DFT results

Q: What does RPBE on r2SCAN geometries give for dissolved In in RhAl (space group Pm-3m) (rich limits set by the pure elements or spontaneous vacancies, ignoring other compounds) (remark: the same calculation in r2SCAN missed its lab check)?
A: The equilibrium activation energy for diffusion by the Al vacancy mechanism, relative to its most stable site (Rh-rich limit) is 1.77 eV and the equilibrium activation energy for diffusion by the Al vacancy mechanism, relative to its most stable site (Al-rich limit) is 3.35 eV.

Q: What does PBEsol on r2SCAN geometries give for dissolved Cd in NbAl3 (space group I4/mmm) (rich limits set by the pure elements or spontaneous vacancies, ignoring other compounds) (remark: the same calculation in r2SCAN missed its lab check)?
A: The equilibrium activation energy for diffusion by the Al vacancy mechanism, relative to its most stable site (Nb-rich limit) is 2.75 eV and the equilibrium activation energy for diffusion by the Al vacancy mechanism, relative to its most stable site (Al-rich limit) is 3.31 eV.

Q: What does PBEsol on r2SCAN geometries give for Be in solid solution in Al$_{3}$Sc (scandium trialuminide) (space group Pm$\bar{3}$m) (Δμ$_{i}$ ≤ 0 and vacancy E$_{f}$ ≥ 0 as the only bounds on the rich limits, no limits from other compounds) (remark: the same calculation in r2SCAN missed its lab check)?
A: The equilibrium activation energy for diffusion by the Al vacancy mechanism, relative to its most stable site (Al-rich limit) is 2.68 eV and the equilibrium activation energy for diffusion by the Al vacancy mechanism, relative to its most stable site (Sc-rich limit) is 2.04 eV.

Task: estimate the optB86b-vdW on r2SCAN geometries result for Co in solid solution in intermetallic ScAl (space group Pm$\bar{3}$m) (Δμ$_{i}$ ≤ 0 and vacancy E$_{f}$ ≥ 0 as the only bounds on the rich limits, no limits from other compounds) (remark: the same calculation in r2SCAN missed its lab check; this route is in doubt).
Answer: equilibrium activation energy for diffusion by the Al vacancy mechanism, relative to its most stable site (Sc-rich limit) 2.81 eV and equilibrium activation energy for diffusion by the Al vacancy mechanism, relative to its most stable site (Al-rich limit) 4.15 eV